Calculated properties

Calculations on CaMnSi2O6 (C2/c) with HSE06 yield a largest local moment of 4.24 μB, a magnetisation μ0M of 0.00 T and an E(lowest non-FM order) − E(FM) of -11 meV per magnetic atom.
With HSE06, we obtain for HgFe2O4 (Fd-3m, #227) a largest local moment of 4.06 μB, a magnetisation μ0M of 0.00 T and an E(lowest non-FM order) − E(FM) of -18 meV per magnetic atom.
Calculations on W2FeB2 (P4/mbm, #127) with r²SCAN yield a largest local moment of 2.38 μB, a magnetisation μ0M of 0.00 T, a magnitude of the spin polarization at the Fermi level of 0.00 % and an E(lowest non-FM order) − E(FM) of -65 meV per magnetic atom.
Calculations on TaVGa (Cmcm) with r²SCAN yield a largest local moment of 0.64 μB, a magnetisation μ0M of 0.00 T, a magnitude of the spin polarization at the Fermi level of 0.00 % and an E(lowest non-FM order) − E(FM) of -6 meV per magnetic atom.
Calculations on NdNiRu (Imma) with r²SCAN (remark: 4f moments left out; the magnetic order is undecided) yield a largest local moment of 0.17 μB, a magnetisation μ0M of 0.04 T, a magnitude of the spin polarization at the Fermi level of 11 % and an E(lowest non-FM order) − E(FM) of 2 meV per magnetic atom.
With r²SCAN, we obtain for FeCo10B3 (Cmc21) a largest local moment of 3.00 μB, a magnetisation μ0M of 1.53 T, a magnitude of the spin polarization at the Fermi level of 60 % and an E(lowest non-FM order) − E(FM) of 30 meV per magnetic atom.
With r²SCAN, we obtain for Ag6CdF12 (R-3, #148) a largest local moment of 0.41 μB, a magnetisation μ0M of 0.16 T, a magnitude of the spin polarization at the Fermi level of 100 % and an E(lowest non-FM order) − E(FM) of 7 meV per magnetic atom.
With r²SCAN, we obtain for Eu3CdO (Pm-3m) a largest local moment of 6.75 μB, a magnetisation μ0M of 2.05 T, a magnitude of the spin polarization at the Fermi level of 51 % and an E(lowest non-FM order) − E(FM) of 20 meV per magnetic atom.
Calculations on Tutton salt Rb2Cu(SO4)2·6H2O with r²SCAN+U+rVV10 (remark: the magnetic order is undecided) yield a largest local moment of 0.78 μB, a magnetisation μ0M of 0.04 T and an E(lowest non-FM order) − E(FM) of 0.0 meV per magnetic atom.
Calculations on MoC (F-43m, #216) with r²SCAN yield a largest local moment of 0.29 μB, a magnetisation μ0M of 0.00 T, a magnitude of the spin polarization at the Fermi level of 0.00 % and an E(lowest non-FM order) − E(FM) of -10 meV per magnetic atom.
Calculations on CsNiO2 (C2/m) with r²SCAN (remark: the magnetic order is undecided) yield a largest local moment of 0.67 μB, a magnetisation μ0M of 0.00 T and an E(lowest non-FM order) − E(FM) of -1 meV per magnetic atom.
With r²SCAN, we obtain for Zr2Co2Zn (Immm, #71) a largest local moment of 0.93 μB, a magnetisation μ0M of 0.00 T, a magnitude of the spin polarization at the Fermi level of 0.00 % and an E(lowest non-FM order) − E(FM) of -7 meV per magnetic atom.
With r²SCAN+U, we obtain for murdochite-type Ni6MnO8 a largest local moment of 2.66 μB, a magnetisation μ0M of 0.24 T and an E(lowest non-FM order) − E(FM) of -93 meV per magnetic atom.
With HSE06, we obtain for K2BaMnV2O8 (P-3m1, #164) (remark: the magnetic order is undecided) a largest local moment of 4.27 μB, a magnetisation μ0M of 0.28 T and an E(lowest non-FM order) − E(FM) of 0.0 meV per magnetic atom.
With r²SCAN+rVV10, we obtain for CoScCl (P-3m1, #164) (remark: the magnetic order is undecided) a largest local moment of 1.53 μB, a magnetisation μ0M of 0.22 T, a magnitude of the spin polarization at the Fermi level of 39 % and an E(lowest non-FM order) − E(FM) of 0.0 meV per magnetic atom.
Calculations on Ti3VSe6 (R-3, #148) with r²SCAN (remark: the magnetic order is undecided) yield a largest local moment of 2.14 μB, a magnetisation μ0M of 0.06 T and a magnitude of the spin polarization at the Fermi level of 84 %.